Simulation summary

formula & space group & method & remark & result \\
\hline
MgCoSn2V3(PO4)6 & P1 & r2SCAN+U shifted to the HSE06 gap & - & n∞ 1.87; electronic dielectric constant 3.51; real refractive index (589 nm) 1.85; long-wavelength Δn 0.148; double refraction for 589 nm light 0.354; optical absorption edge at 1 μm⁻¹ (direct transitions only) 1.75 eV \\
Th2Se5 & Pbcn & r2SCAN meta-GGA & - & Vzz(Th) 13.7 ×10²¹ V/m²; EFG asymmetry (Th) 0.63; abs(CQ) for Th 1030 MHz; highest ν_NQR(Th) 290 MHz \\
Sc2NiPt & No. 225 & r2SCAN meta-GGA & - & elastic modulus c11 183 GPa; elastic modulus c12 111 GPa; elastic modulus c44 53.5 GPa \\
Sc2OBr3 & No. 12 & r2SCAN+SOC & - & VB spin splitting 0.00 meV; VB spin-splitting coefficient α 0.00 eV Å; conduction band spin-splitting energy 0.00 meV; linear spin-splitting coefficient of the conduction band 0.00 eV Å \\
Y8Sb4AsSe3 & No. 166 & r2SCAN+rVV10 & - & R at λ = 450 nm 34 %; R at λ = 550 nm 31 %; R at λ = 633 nm 29 %; R at λ = 650 nm 29 % \\
Cu2Sc2Ge4O13 & P21/m & r2SCAN+U & - & abs(CQ) for Sc 16.3 MHz; highest ν_NQR(Sc) 3.24 MHz \\
GeSeCl2 & No. 52 & r2SCAN+rVV10 shifted to the HSE06 gap & - & optical absorption edge at 1 μm⁻¹ (direct transitions only) 3.51 eV; calculated absorption onset relative to the band gap 0.05 eV; optical absorption edge at 10 μm⁻¹ (direct transitions only) 3.67 eV; direct contribution to the absorption coefficient at 589 nm 0.00 per μm; ideal solar conversion efficiency of a 0.5 micron thick PV cell without phonon-assisted absorption 1.2 % \\
ZrMn6Fe6 & Cm & r2SCAN meta-GGA & - & volume scaling exponent of the magnetic moment 0.82; K 113 GPa \\
Rb2NaGaSb2 & Ibam & r2SCAN+rVV10 shifted to the HSE06 gap & - & calculated absorption onset relative to the band gap 0.32 eV; optical absorption edge at 10 μm⁻¹ (direct transitions only) 2.04 eV; direct contribution to the absorption coefficient at 589 nm 14 per μm; ideal solar conversion efficiency of a 0.5 micron thick PV cell without phonon-assisted absorption 23.4 % \\
BiIn2WO8 & No. 65 & r2SCAN meta-GGA & - & Vzz(Bi) -43.0 ×10²¹ V/m²; EFG asymmetry (Bi) 0.41; abs(CQ) for Bi 439 MHz; highest ν_NQR(Bi) 72.1 MHz; Vzz(In) -7.26 ×10²¹ V/m²; EFG asymmetry (In) 0.31 \\
InVSe3 & No. 11 & r2SCAN meta-GGA & - & elastic modulus c11 70.0 GPa; elastic modulus c12 21.1 GPa; elastic modulus c13 -1.3 GPa; elastic modulus c22 95.0 GPa; elastic modulus c23 10.7 GPa; elastic modulus c33 43.8 GPa \\
Ca3RhBi3 & No. 12 & r2SCAN+rVV10 & - & product of resistivity and electron mean free path along the least favourable axis 68.2 ×10⁻¹⁶ Ω m² \\
TaNb2Ge2 & No. 127 & r2SCAN meta-GGA & - & total DOS at the Fermi energy calculated with SOC 0.55 per eV per atom \\
TlInICl & R3m & r2SCAN+rVV10 & - & effective mass of electrons in the (001) plane 0.55 m₀; electron effective mass along [001] 0.89 m₀ \\
BaCu3S3 & No. 148 & r2SCAN meta-GGA & - & hyperbolic bandwidth 0.46 eV; average interband ε₂ between 800 and 2500 nm 3.9 \\
TaW2 & Fmmm & r2SCAN meta-GGA & metallic, and in good metals electrons carry most of the heat & ratio of bulk modulus to shear modulus 2.50; longitudinal wave velocity 4.81 km/s; transverse elastic wave velocity vt 2.46 km/s; vm 2.75 km/s; T_Debye 322 K; κ_min 0.84 W/m·K \\
Sn2PoSe6 & No. 12 & r2SCAN+rVV10 shifted to the HSE06 gap & - & n∞ 3.40; electronic dielectric constant 11.5; real refractive index (589 nm) 4.41; long-wavelength Δn 0.323; double refraction for 589 nm light 0.805; optical absorption edge at 1 μm⁻¹ (direct transitions only) 1.77 eV \\
TiW2Ir9 & No. 123 & r2SCAN meta-GGA & - & bare Drude plasma energy 5.14 eV; unscreened plasma energy (minimum over polarisation directions) 4.69 eV; solar absorptance at zero transmittance 37 %; visible light transmittance of a 10 nm film 8 %; hyperbolic bandwidth 0.00 eV; average interband ε₂ between 800 and 2500 nm 36 \\
CaRuAl4Si2 & P4/mmm & r2SCAN meta-GGA & - & Vzz(Si) 1.46 ×10²¹ V/m²; EFG asymmetry (Si) 0.00 \\
RhCu & R-3m & r2SCAN meta-GGA & - & σ_abs/V for a small spherical nanoparticle in water at λ = 400–700 nm 14 μm²/μm³; σ_abs/V for a small spherical nanoparticle in water at λ = 700–1350 nm 2.6 μm²/μm³ \\
CaGa5 & No. 71 & r2SCAN meta-GGA & - & imaginary part of the interband dielectric function at 0.5 eV 50; imaginary part of the interband dielectric function at 0.75 eV 48; imaginary part of the interband dielectric function at 1 eV 59; imaginary part of the interband dielectric function at 1.25 eV 56; imaginary part of the interband dielectric function at 1.5 eV 53; imaginary part of the interband dielectric function at 2 eV 33 \\
C10H16BrN2S4Sb & P-1 & r2SCAN+rVV10 shifted to the HSE06 gap & - & refractive index at 589 nm in a direction 38° from the a axis 1.95; 589 nm refractive index for polarization 16° off the c-axis 2.06; principal refractive index at 589 nm (31° from b) 2.17 \\
Ta2PtTe6 & No. 12 & r2SCAN+rVV10 & - & DOS at the Fermi level 0.23 per eV per atom \\
Ba4La2Cu2O9 & No. 118 & r2SCAN shifted to the HSE06 gap & - & n∞ 2.06; electronic dielectric constant 4.23; real refractive index (589 nm) 2.14; long-wavelength Δn 0.236; double refraction for 589 nm light 0.353; νd 15 \\